DFT results

At the rev-vdW-DF2 level, the reaction MoO(Cp)* → MoO* + (Cp)* on Mo(321) (remark: this method missed its lab check) shows a forward activation barrier from the adsorbed reactant of 0.45 eV. According to rev-vdW-DF2, the reaction Ru(PhEt)(chd)* → Ru(PhEt)* + chd* on Ru(0001) (PhEt: ethylbenzene, chd: 1,3-cyclohexadiene) (remark: this method missed its lab check; the path may rise further; only an estimate, as no saddle converged) has a forward activation barrier from the adsorbed reactant of 1.75 eV and a transition-state energy relative to the gas-phase reactant of -0.19 eV.